DFT results

| Compound | Symmetry | Functional | Result |
|---|---|---|---|
| MoAu7 | P-6m2 | PET-OMat-S (machine-learned potential) | lowest q = 0 optical phonon frequency ν_opt (minus sign if imaginary) 42.99 1/cm |
| Na₂Li₂IrO₄ | C2/m | HSE06 hybrid DFT | highest spin moment of any atom 0.650 μB |